transition-state theory on RPBE//r2SCAN+rVV10 predicts that the etch step (*O)3Si(OCH3) + HF(g) + H2O(g) → (*O)3SiF + CH3OH(g) + H2O(g) (HF replacing OCH3, with H2O as the proton's relay) on α-cristobalite SiO2(101) with a surface OCH3 density of 4.9 nm⁻² (supercell cross-section 1.63 nm²) (remark: r2SCAN+rVV10 missed its lab check on barriers) has a log10 of the rate constant of crossing the barrier in s⁻¹ (from the adsorbed state, 25 °C) of -10.8, a log10 of the rate constant of crossing the barrier in s⁻¹ (from the adsorbed state, 250 °C) of -1.4 and a log10 of the rate constant of crossing the barrier in s⁻¹ (from the adsorbed state, 600 °C) of 3.5.